DFT results

c-boron nitride, point defect V(B), charge 0, spin 3/2, about Td symmetry, nucleus: B with 4 N at 1.52 to 1.58 Å, 1.52 Å from the atom with the most spin, mean of 12 alike by HSE06 (remark: in a test radical the isotropic part was over 25% off the all-electron value) -> isotropic component of the boron-11 hyperfine interaction -5.70 MHz, dipolar hyperfine coupling T of ¹¹B (A∥ = a_iso + 2T) 1.00 MHz